DFT results

With PBE+U, we obtain for FeNi₄W₃O₁₆ in C2 a formation energy of -1.65 eV/atom.
Calculations on Heusler Rh₂CuSn (+3.6% (001) biaxial strain) with DFT-r2SCAN yield a lowest optical phonon at the zone centre (negative if imaginary) of 144.1 cm⁻¹.
With DFT (LDA), we obtain for TiMoN in I-4m2 (+1.6% biaxial strain parallel to (001), zero out-of-plane strain) a density of states within about 0.2 eV of the Fermi level of 0.589 states/eV per atom.
Calculations on GeBi₂Te₄ in R-3m (-3% biaxial strain parallel to (0001), zero out-of-plane strain) with DFT-HSE06 yield a computed smallest direct gap of 0.917 eV. Experimentally, unstrained GeBi2Te4 (R-3m) has a band gap of 0.18 eV.
With DFT-PBEsol, we obtain for ZnSe in P63/mmc a density of 6.493 g/cm³, a mean distance to the nearest neighbour of 2.643 Å, a lattice constant a of 3.748 Å, a lattice constant c of 6.069 Å and a mean distance from the Zn site to its 8 nearest neighbours of 2.741 Å. Experimentally, ZnSe (cubic, F-43m) has a density of 5.26 g/cm³.
Calculations on ordered In₀.₅Ga₀.₅S₀.₅Te₀.₅ in Pm (+2.4% (001) biaxial strain) with AM05 yield a computed band gap of 0.88 eV.
With DFT-PBEsol, we obtain for ordered Hf₀.₅Ti₀.₅Si in P2₁/m a density of states within about 0.2 eV of the Fermi level of 0.272 states/eV per atom.
With DFT-r2SCAN, we obtain for ordered Mg₁.₅Zn₁.₅Ga₂N₄ in C2 a mean electron effective mass of 0.16 m_e.
Calculations on thenardite (Na₂SO₄) with DFT-PBEsol (remark: doubtful: it includes the strain energy of another functional's geometry) yield a formation energy of -1.88 eV/atom. Experiment gives Na2SO4 (Fddd) a formation enthalpy of -2.0537 eV/atom (orthorhombic, 298 K).
Calculations on HfCo₂P₁₂ in C2/c with DFT-PBE yield a formation energy of -0.43 eV/atom.
With EAM (force field), we obtain for MoAg in P-6m2 (remark: without LO-TO splitting) a highest zone-center phonon frequency of 190 cm-1.
With PET-OMat-S (machine-learned potential), we obtain for Al₃Sb₂As in I-4m2 a shear modulus (Hill average) of 31.34 GPa, a Young's modulus (Hill average) of 78.71 GPa, an elastic constant C11 of 101.1 GPa, an elastic constant C12 of 21.17 GPa, an elastic constant C13 of 39.05 GPa and an elastic constant C33 of 82.22 GPa.
Calculations on ordered GeS₀.₂₅Se₀.₇₅ in Pm (uniaxially strained by +1.2% along [100]) with rVV10 yield a volume of 24.5 Å³/atom.
Calculations on Na4MoWO8 in F-43m (+2.4% uniaxial strain along [110]) with MACE-MPA-0 (machine-learned potential) yield an energy relative to the unstrained cell of 1.631 meV/atom and a uniaxial stress, positive in tension of 1.485 GPa.
Calculations on ordered In₀.₅Ga₀.₅P₀.₇₅As₀.₂₅ in Pmm2 (uniaxially strained by +2% along [100]) with DFT-PBEsol yield a longest distance from Ga to its first shell of neighbours of 2.468 Å and a mean transverse strain of -0.509 %.
Calculations on SrSnS₃ in R3m (P = 6 GPa) with rev-vdW-DF2 yield a lattice constant a of 3.937 Å, a lattice constant c of 24.61 Å, a density of 4.562 g/cm³, a mean distance to the nearest neighbour of 2.699 Å, a shortest distance from Sr to its first shell of neighbours of 2.768 Å and a longest distance from Sr to its first shell of neighbours of 2.985 Å.
With MACE-MPA-0 (machine-learned potential), we obtain for WC-type WN (uniaxially strained by +1.5% along [11-20]) a lowest optical phonon at the zone centre (negative if imaginary) of 458.8 cm⁻¹.
With DFT (LDA), we obtain for TaWMo3P5 in P3m1 a formation energy of -0.76 eV/atom.
With DFT-PBEsol, we obtain for Ga₆PAs₂Sb₃ in P3m1 (lattice fixed to that of In₆PAs₂Sb₃) a lowest optical phonon at the zone centre (negative if imaginary) of 31.68 cm⁻¹.
Calculations on willemite-II Si3N4 in I-43d (+2.4% biaxial strain in the (111) plane, other dimensions held) with PBE0@PBE yield a computed band gap of 5.86 eV. Experimentally, unstrained Si3N4 (amorphous) has a band gap of 5.0 eV (approximate value).
With DFT-PBE, we obtain for Mg₂Mn₂N in P4/mmm (uniaxially strained by +1.5% along [100]) (remark: not the ground state) a density of states within about 0.2 eV of the Fermi level of 0.611 states/eV per atom, a spin polarisation near the Fermi level of -21.55 % and a largest spin moment on one atom of 3.615 μB.
With PET-MAD-S 1.6 (machine-learned potential), we obtain for Li2NCl in P-6m2 a volume of 12.9 Å³/atom.
With DFT (LDA), we obtain for ordered ReS₀.₅Se₁.₅ in P-3m1 a density of states within about 0.4 eV of the Fermi level of 0.675 states/eV per atom.
With AM05, we obtain for BiAlSe3 in R-3c (remark: doubtful) a density of states within about 0.2 eV of the Fermi level of 0.119 states/eV per atom.